[a hydrogen-like model (on r2SCAN+rVV10's band mass)] In3BiS4 in Cc, H_i defect (remark: a hydrogen-like estimate): defect's deepest level, from the nearer band edge = 0.01 eV, defect's donor level, below the conduction-band bottom = 0.01 eV
[r2SCAN] CuSbTe in Pnma: shear modulus = 24 GPa, Young's modulus = 61 GPa